formula, system, theory, remark, "core-level N 1s binding-energy shift (relative to N bonded to 2 C and Zr in gaseous ZrCp(NMe2)3, a mean over 3 such atoms) [eV]"
hydroxylated (-111) surface of monoclinic HfO2 with 2.3 terminal and 2.3 bridging OH groups per nm², "N atom (bonded to 2 C and Zr, and to Hf of the surface) of intact adsorbed ZrCp(NMe2)3, coverage 0.76 × 10¹⁴ cm⁻²", PBEsol ΔSCF on r2SCAN+rVV10 geometries, not checked against measurements, 0.23